r2SCAN+rVV10 gives Gd3BiO4Br4 (Amm2) a total magnetic moment per atom of 0.00 Bohr magnetons per atom.
r2SCAN gives Pt3 Si1 (C2/m) a 5d-projected electron count per Pt site in the occupied bands of 9.0, an occupied Pt 5d band center relative to the Fermi level of -3.85 eV, a 3p-projected electron count per Si site in the occupied bands of 2.6 and an occupied Si 3p band center relative to the Fermi level of -5.76 eV.
r2SCAN gives As1 F8 K2 (C2/m) a 3p-projected electron count per K site in the occupied bands of 6.0, a DOS-weighted average of E − E_VBM over occupied K 3p states of -9.74 eV, a 4s-projected electron count per As site in the occupied bands of 0.6, a DOS-weighted average of E − E_VBM over occupied As 4s states of -9.74 eV, a 4p-projected electron count per As site in the occupied bands of 0.9 and a DOS-weighted average of E − E_VBM over occupied As 4p states of -5.95 eV.
Experiment gives B1 Re3 (Cmcm) a band gap of 0 eV (a metal, no gap). r2SCAN gives B1 Re3 (Cmcm) a calculated electronic band gap of 0.00 eV.
r2SCAN+rVV10 gives Ce1 Np3 Rb4 S8 (R-3m) a Ce local moment of 1.03 μ_B and a Np local moment of 3.66 μ_B.
r2SCAN shifted to the HSE06 gap gives Ba1 N3 W1 (P1) a calculated optical absorption onset relative to Eg of 0.41 eV, a direct absorption onset at α = 10 μm⁻¹ of 2.36 eV, an α_dir(589 nm) of 0.00 per μm and an ideal solar conversion efficiency of a 0.5 micron thick PV cell without phonon-assisted absorption of 14.6 %.
r2SCAN predicts that Y5RhPd2 (Pbam) has an ωp of 2.52 eV, an rms band velocity at the Fermi level of 2.87 ×10⁵ m/s, a ρλ of 24.1 ×10⁻¹⁶ Ω m², a min. plasma freq. of 1.97 eV, a largest intraband plasma frequency of 3.30 eV and a figure of merit ρλ along the optimal transport axis of 15.0 ×10⁻¹⁶ Ω m².
r2SCAN gives Ag2CuPO4 (P1) a conduction-band density-of-states effective mass of 1.1 m_e, an effective density of states in the conduction band at 300 K of 3e+19 cm^-3, a spacing of the two lowest CBs of 3.56 eV, a hole mass of 3.2 m_e, a m*_DOS,h of 5.0 m_e and an effective density of states for holes at T = 300 K of 2.8e+20 cm^-3.
HSE06 gives CdSnAsP (I212121) a calculated smallest direct band-gap energy Eg,dir of 0.75 eV, a calculated band gap in the presence of spin-orbit coupling of 0.69 eV and a calculated lowest direct bandgap including spin-orbit interaction of 0.69 eV.
r2SCAN gives O6 Sb1 Sr2 Zn1 (I4/m) an average volume per atom of 12.7 Å3/atom.
r2SCAN shifted to the HSE06 gap gives O16 Ra1 Ta6 (Amm2) a n(0) of 2.15, an electronic part of the relative permittivity (εel) of 4.63, a refractive index at 589 nm of 2.22, a Δn (long-wavelength limit) of 0.212, a birefringence at a wavelength of 589 nm of 0.250 and an Abbe no. of 25.
r2SCAN+rVV10 predicts that Tl2CdGeBr6 (R3) has a calculated electronic band gap of 1.93 eV.
r2SCAN gives Ge1 Mg6 Pb2 (Immm) an average Bader charge of Mg of 1.52 e, an average Bader charge of Pb of -2.99 e and an average Bader charge of Ge of -3.11 e.
r2SCAN predicts that B1 S4 Y5 (I4/m) has an unscreened Drude ħω_p of 4.10 eV, a lowest principal unscreened plasma frequency of 3.90 eV, a lowest volume plasmon energy Ep of 17.49 eV, a plasmonic figure of merit −ε′/ε″ at 633 nm of 0.08, a solar absorptance at zero transmittance of 57 % and a visible light transmittance of a 10 nm film of 61 %.
HSE06 gives C2 Li1 O6 Tl1 (R-3) a calculated electronic band gap of 3.44 eV.
r2SCAN predicts that Ag3 B1 S3 (C2/c) has a convex hull distance ΔE_hull of 0.0 meV atom⁻¹, a cohesive energy (E_coh) of 3.65 eV per atom and a mass density of 5.24 g cm⁻³.
r2SCAN predicts that O6 Pt1 Sc1 Ta1 (P4₂nm) has a 2p-projected electron count per O site in the occupied bands of 4.9 and a DOS-weighted average of E − E_VBM over occupied O 2p states of -3.46 eV.
r2SCAN predicts that H2 Pa1 Te1 (Pmmn) has a volume-normalised absorption cross-section of a small spherical particle in water over 400–700 nm of 5.2 μm²/μm³ and a volume-normalised absorption cross-section of a small spherical particle in water over 700–1350 nm of 2.0 μm²/μm³.
r2SCAN gives Ge2 La1 Ni4 (R-3m) a minimum nickel–germanium bond distance d_min of 2.33 Å and a minimum lanthanum–germanium bond distance d_min of 3.11 Å.
r2SCAN+rVV10 predicts that Cl6 Cu1 Rb2 Yb1 (Fm-3m) has a total magnetic moment per atom of 0.10 Bohr magnetons per atom.
r2SCAN gives Al1 Pd1 Pt1 Zr1 (F-43m) an interband contribution to ε2 at 0.5 eV of 42, an interband contribution to ε2 at 0.75 eV of 53, an interband contribution to ε2 at 1 eV of 41, an interband contribution to ε2 at 1.25 eV of 19, an interband contribution to ε2 at 1.5 eV of 11 and an interband contribution to ε2 at 2 eV of 11.
HSE06 predicts that Rb2Hg(HF2)F4 (C2/m) has a maximum absolute site-projected moment within Hg spheres of 0.35 μ_B and a maximum absolute site-projected moment within F spheres of 0.17 μ_B.
r2SCAN+rVV10 predicts that B1 K1 S3 Tl2 (P2₁/m) has an average Bader volume of K of 20.6 Å³, an average Bader volume of Tl of 29.7 Å³, an average Bader volume of B of 4.3 Å³ and an average Bader volume of S of 29.6 Å³.
r2SCAN gives Fe1 La1 N4 Zr2 (Cmcm) a La 5d projected DOS at the Fermi level (states/eV per La atom) of 0.16, a La 4f projected DOS at the Fermi level (states/eV per La atom) of 0.092, a Fe 3d projected DOS at the Fermi level (states/eV per Fe atom) of 1.60, a Zr 4d projected DOS at the Fermi level (states/eV per Zr atom) of 0.36 and a N 2p projected DOS at the Fermi level (states/eV per N atom) of 0.16.